Simulation summary

crystal	system	theory	remark	result
diamond(001)-2×1, clean	neutral Al atom on C's site, in-plane supercell area 1.01 nm²	rev-vdW-DF2//r2SCAN+rVV10	r2SCAN+rVV10 missed its lab check; a structure isn't fully relaxed; includes a rearrangement of the surface; its electronic state is in doubt; the dopant has lost some of that site's bonds	E_seg, 9th → 2nd layer (negative if favorable) -4.61 eV
clean Si(001)-2×1, with its top layer of Ge	neutral Pb atom on Si's site, 2.36 nm² cell	HSE06-D3(BJ)//r2SCAN+rVV10	r2SCAN+rVV10 missed its lab check	E_seg, 9th → 2nd layer (negative if favorable) -0.53 eV; energy change on moving the atom from the ninth to the third layer, between dimer rows -0.31 eV; energy of the atom in the third layer under a dimer row relative to the ninth layer -0.14 eV; energy of the atom in the fourth layer between the dimer rows relative to the ninth layer -0.25 eV; segregation energy from the ninth to the fourth atomic layer (under a dimer row), negative if favourable 0.05 eV; E_seg(9→6), negative = favourable -0.03 eV
bare Si(001)-(2×1) surface, biaxial strain +3.0%	neutral S atom on Si's site, in-plane supercell area 2.51 nm²	r2SCAN+rVV10	this method missed its lab check; a bare dimer is flat rather than buckled in some state; includes a rearrangement of the surface; on this stretched face a flat dimer may be lower; the dopant has lost some of that site's bonds; the reference's carrier lies at the surface, so it depends on that one's depth	E_seg, 9th → 2nd layer (negative if favorable) -1.50 eV; energy change on moving the atom from the ninth to the third layer, between dimer rows -0.24 eV; segregation energy from the ninth to the fourth atomic layer (under a dimer row), negative if favourable -2.16 eV
clean Si(001)-2×1 with a top layer of P	neutral In atom on Si's site, A_cell = 2.36 nm²	rev-vdW-DF2//r2SCAN+rVV10	r2SCAN+rVV10 missed its lab check	energy to move the atom from the ninth to the second atomic layer, negative if favourable -1.13 eV; E_seg(9→3, between dimer rows), negative if favourable -0.77 eV; fourth-layer between-row segregation energy relative to the ninth layer, negative if favourable -0.51 eV; segregation energy from the ninth atomic layer to the fourth atomic layer (under a dimer row), negative if favorable 0.26 eV; E_seg (9th → 6th atomic layer), negative when favorable -0.06 eV